hybrid DFT (HSE06) predicts that Sr on the Mo site in 2H-MoS₂ (remark: this charge state isn't settled) has a minimum Sr–S interatomic distance in charge state -4 of 2.65 Å and an off-centre displacement of the Sr atom at charge -4 of 0.05 Å.